1. (2×2)-O/Ru(0001) with 1/4 ML of O at hcp sites, reaction Ru(EtCp)2 → C14H17Ru* + H* (by C-H scission, with the H going to the surface's O; Ru(EtCp)2 = bis(ethylcyclopentadienyl)ruthenium), cell footprint 1.01 nm²: r²SCAN+rVV10 (remark: this method missed its lab check on barriers; a higher saddle may lie on the way; the saddle covers only part of the step) transition-state level, with the zero of energy at the separated reactants -0.81 eV
2. 4H-silicon carbide (space group P63mc, No. 186), P-N pair (P_Si–N_i), 4H polytype, charge 0, Cs symmetry, local vibrational mode: the highest of 3, an asymmetric C-N-P stretch: r²SCAN Δω_harm (¹⁴N → ¹⁵N at the defect N) -31.7 cm-1, isotopic shift Δω in the harmonic approximation (¹³C relative to ¹²C at a site 1.42 Å from the N of the defect) -11.6 cm-1
3. defect-pyrochlore SrGeO3, stress-free: HSE06 on r²SCAN+rVV10 geometries (remark: not checked against measurements; the defect-pyrochlore cell's phonons weren't tested) excess energy over the perovskite form 1406.3 meV per formula unit
4. hydroxylated α-Al2O3(0001) surface with 15.3 bridging OH groups per nm², band of the Al-O stretch of OH bonded to two Al (mixed with the motion of the slab's own bonds; one mode per cell) at the reacting site after the step O-H* + SiCl4 → O-SiCl3* + HCl, cell covering 1.4 square nanometres: GGA-PBEsol (remark: not checked against measurements; the product may have lower forms; less sure, as it couples to atoms that were held) infrared intensity per cell for polarization perpendicular to the surface 22 km/mol
5. amorphous HfO2 sandwiched between TiN(001) electrodes with 5.2 additional O atoms/nm², Hf atom (bonded to 6 O at 1.99 to 2.24 Å and 1 Cl at 2.90 Å; bonded to the added Cl; 3.0 Å into the amorphous HfO2 from the electrode's outer plane) at Cl on N's site (in the electrode's outer plane) in a stack: r²SCAN ΔSCF (remark: atoms' shifts narrowly missed their lab check; one small model of the interface; the stack has a lower, rebuilt form; includes a wider rearrangement of the stack; atoms move off their sites; the oxide's binding energies are probably too high) ΔBE (Hf 4f, Fermi-referenced solid minus vacuum-referenced HfF4 gas) -8.44 eV
6. polar o-phase (Pca21) HfO2 (101) film with 8 layers of metal ions and vacuum on both sides, bulk polarization along c, pristine surfaces: r²SCAN+rVV10 (remark: not checked against measurements; it may have no barrier to the lower form; only metastable) effective coordination number (ECoN) of cation layer 1 from the positive polar face 5.2, effective coordination number (ECoN) of cation layer 2 from the positive polar face 6.6, effective coordination number (ECoN) of cation layer 3 from the positive polar face 6.7, effective coordination number (ECoN) of cation layer 4 from the positive polar face 6.6, effective coordination number (ECoN) of cation layer 5 from the positive polar face 6.5, effective coordination number (ECoN) of cation layer 6 from the positive polar face 6.5
7. interstitial H near the a-HfO2/a-Al2O3 interface, 4.5 Å from interface 2 in a-HfO2, bonded to 1 O for q = +1 and to 2 Hf for q = -1, E_F at the VBM of a-HfO2, relative to H2 molecules: HSE (remark: one site in one model; not converged with the cell's size; not checked against measurements) defect formation energy in charge state -1 3.91 eV
8. perovskite SrTiO3 with 1 Ga for Ti and 1 F for O in 4 formula units, lowest arrangement found, stress-free, space group Pm, pseudocubic axes a ≤ b ≤ c: r²SCAN+rVV10 (remark: not checked against measurements) unit-cell dimension a 3.872 Å, length of lattice vector b 3.888 Å, c-axis length 3.939 Å, cell volume per formula unit 59.29 Å³, average bond angle at the anions bridging octahedra 171.2 deg
9. isolated neutral Ne–Na atom pair, state: lowest found, energy reference: free atoms: scalar-relativistic LDA (remark: not checked against measurements) pair interaction energy at an interatomic distance of 0.35 Å 782.6 eV, pair interaction energy at an interatomic distance of 0.4 Å 550.1 eV, pair interaction energy at an interatomic distance of 0.45 Å 396.3 eV, pair interaction energy at an interatomic distance of 0.5 Å 292.6 eV, pair interaction energy at an interatomic distance of 0.6 Å 172.6 eV, pair interaction energy at an interatomic distance of 0.7 Å 113.8 eV
10. H/Si(100)-(2×1) (1 ML, one H per dimer atom), C atom (in C2HF3O2; bonded to 3 F and C) of reacted CF3COOH (inserted into a surface Si-Si bond), θ = 0.85 nm⁻²: r²SCAN on r²SCAN+rVV10 geometries (remark: other products may be lower; less sure, as electrons probably drifted into a level that the hole pulls down) Bader charge of C with the core hole (hole charge included) 0.90 e, Bader electron gain ΔN of the adsorbate in response to core ionization (overestimates the transferred charge) 0.23
11. O vacancy with added N near the amorphous Al2O3/amorphous In3GaZn2O8 interface, 6.7 Å from interface 2 on the amorphous In3GaZn2O8 side: HSE (remark: one site in one model; this method missed its lab check) a_iso (14N, atom with the most spin, q = +2) 35.6 MHz
12. amorphous phase of In-Ga-Zn-O with 1:2:1 cation stoichiometry, O atom (bonded to 1 In and 2 Ga; 3.13 Å from the defect) at an O vacancy holding one H (charge +1; as H on metal; the missing O was bonded to 3 In and 1 Ga; nearest metals In at 1.9 Å, In at 2.5 Å, In at 2.6 Å, Ga at 2.7 Å and Zn at 3.0 Å): LAK on r²SCAN geometries (remark: such values missed their lab check; a learned potential made the glass; includes a lasting rearrangement of the glass) ¹⁷O quadrupolar coupling constant C_Q 4.98 MHz
13. hexagonal SiC (4H, P6₃mc) containing 3.8×10²⁰ Sn atoms/cm³ in place of 0.781% of the Si atoms, neutral dopant in a periodic supercell, hexagonal site with 4 C neighbors, undoped r2SCAN lattice parameters, 3m site symmetry, without SOC: TASK on r²SCAN geometries (remark: the same calculation in HSE06 missed its lab check; another form is close in energy, and other methods may prefer it) theoretical ΔE_g on doping (host-like band edges) 0.000 eV
14. gas-phase dissociative ionization e⁻ + Me2SO2 → CH3SO2⁺ + CH3 + 2 e⁻, parent molecule: dimethyl sulfone: r²SCAN-D4//ωB97X-D3(BJ) (remark: not checked against measurements) 0 K thermochemical limit for the reaction 11.51 eV
15. Ir(111) surface with a 1/4 ML (2×2) oxygen overlayer in fcc hollow sites, C atom (bonded to 2 H and C, and to Ir of the surface; one of 2 alike) of intact adsorbed C2H4, θ = 0.98 nm⁻²: r²SCAN ΔSCF on r²SCAN+rVV10 geometries (remark: not checked against measurements) C 1s binding energy shift with respect to C bound to 2 H and another C in gaseous C2H4 (adsorbate-free surface's work function added) -1.55 eV, C 1s BE shift due to initial-state effects (reference: C attached to 2 H and one other C in an isolated C2H4 molecule, after addition of the work function of the surface without adsorbate) 1.74 eV, C 1s final-state shift vs. C bonded to 2 H and one C in gas-phase C2H4 after addition of the adsorbate-free substrate's work function -3.29 eV
16. reaction Ni(dmap)2* → Ni(CH3N(CH3)CHCH(CH3)O)(dmap)* + H* on Si-terminated NiSi2(111), dmap: 1-dimethylamino-2-propoxide: RPBE//rev-vdW-DF2 (remark: this method puts whole depositions too far uphill) reaction energy E_rxn, non-interacting separate adsorbates -0.91 eV